## pristine Ru(0001), band of the up-and-down vibration of H bonded to three Ru (one mode per cell) at the reacting site before the step F* + H* → HF (earlier: HF dissociates at a bond to H), supercell cross-section 1.0 nm²
r2SCAN+rVV10 results
remark: such values missed their lab check in r2SCAN+rVV10
harmonic vibrational frequency: 1124 1/cm
harmonic frequency with H replaced by D: 795 1/cm